First-principles data

rhombohedral ordered Rb0.5K0.5H (No. 160) by AM05 (remark: doubtful) => orientationally averaged effective hole mass (harmonic average) 1.064 m₀